First-principles data

vacant O site near the boundary between non-crystalline SiO2 and non-crystalline InGaZnO4 (model 2), in the amorphous InGaZnO4, 6.4 Å away from interface 2 by HSE06 (remark: one site in one model; shallow levels aren't counted; includes a wider rearrangement of the stack; a lower structure may be missing) → stable defect charge from VBM to CBM of amorphous InGaZnO4 2 e